clean amorphous Al2O3 surface, ligand transfer O* + NbF5 → O-NbF4* + F*, which hands F to a top Al atom (originally bonded to 3 O), 1.11 nm^2 surface supercell
functional: rev-vdW-DF2//r²SCAN+rVV10
remark: not checked against measurements; a higher saddle may lie on the way; one patch of a glass that a learned potential made
energy of the TS referenced to the separated reactants: -2.27 eV
energy barrier for the back reaction: 0.02 eV